{"compound": "rhombohedral ReAg₂Cl₆", "space_group": "R3̄", "method": "rVV10", "remark": "not the ground state", "largest on-site spin moment [Bohr magnetons]": 1.742}
{"compound": "GeSi2N4", "space_group": "Pm", "system": "neutral Ge vacancy (site 2 of 2), 28-atom cell", "method": "GGA-PBEsol", "remark": "doubtful", "largest on-site spin moment [Bohr magnetons]": 0.678}
{"compound": "cubic Lu₂MnS₄", "space_group": "Fd3̄m", "method": "GGA-PBEsol", "largest on-site spin moment [Bohr magnetons]": 4.217}
{"compound": "monoclinic MnP₂SnS₆", "space_group": "C2", "method": "r2SCAN+rVV10", "largest on-site spin moment [Bohr magnetons]": 4.372}